DFT results

We ran rev-vdW-DF2 on a sheet of AlGaPBr (remark: doubtful: it includes the strain energy of another functional's geometry) and found that its mixing enthalpy ΔH_mix with respect to Al2PBr and Ga2PBr in the same 2D structure is -8.306 meV atom⁻¹.